{"compound": "ScAgGa2", "space_group": "Pnma", "method": "r²SCAN", "intraband plasma frequency [eV]": 1.34, "square root of the mean-square Fermi velocity [×10⁵ m/s]": 3.29, "resistivity–mean free path product (ρλ) [×10⁻¹⁶ Ω m²]": 101, "ω_p,min [eV]": 0.93, "largest intraband plasma frequency [eV]": 1.51, "best-axis ρλ [×10⁻¹⁶ Ω m²]": 81.5}
{"compound": "CoRh2IrO8", "space_group": "P2/m", "method": "r2SCAN+U", "intraband plasma frequency [eV]": 2.19, "square root of the mean-square Fermi velocity [×10⁵ m/s]": 2.12, "resistivity–mean free path product (ρλ) [×10⁻¹⁶ Ω m²]": 23.4, "ω_p,min [eV]": 1.76, "largest intraband plasma frequency [eV]": 2.77, "best-axis ρλ [×10⁻¹⁶ Ω m²]": 16.3}